Within TM, WAu3 (space group Pmmn) is found to have a volume of 16.6 Å³ per atom.
CsRbPtCl4Br2 (space group I-4m2, No. 119) was studied in HSE06, where its volume equals 32.3 Å³ per atom.
alpha-CF4 (space group C2/c, No. 15) (at 2 GPa) was studied in GLLB-SC, where its mean electron effective mass equals 0.75 electron masses.
Within MS1, NbOBr3 (space group Aem2, No. 39) (on the lattice of VOBr3) is found to have a hole mass (harmonic mean over directions) of 2.327 m_e.
HfZrSnSe6 (space group R-3, No. 148) (R-3 order with 100% unlike pairs) was studied in vdW-DF3-opt2 (remark: doubtful: it includes the strain energy of another functional's geometry), where its energy relative to the R3 order equals 0.107 meV/atom.
Ge2H4O2SSe (space group Pc, No. 7) (at 1 GPa) was studied in LDA, where its computed smallest direct gap equals 2.489 eV.
Within r2SCAN, EuPt (space group Cmcm) is found to have a computed band gap of 0.00 eV.
Within PET-MAD-S 1.6 (machine-learned potential), Mo3Au2 (space group I4/mmm, No. 139) is found to have an elastic constant C44 of 78.88 GPa and a Poisson's ratio (Hill average) of 0.349.
Pt4S6SeTe (space group P3m1, No. 156) was studied in LDA, where its computed band gap equals 0.00 eV.
CsCrS2O8 (space group P-3, No. 147) was studied in PBEsol, where its formation energy equals -1.77 eV per atom.
C5H3I2N (space group Fmm2, No. 42) (at 1 GPa) was studied in AK13, where its hole mass (harmonic mean over directions) equals 1.326 m_e.
BaIrSn (space group P4/nmm, No. 129) (on the lattice of BaIrGe) was studied in r2SCAN, where its density of states within about 0.2 eV of the Fermi level equals 0.715 states/eV per atom.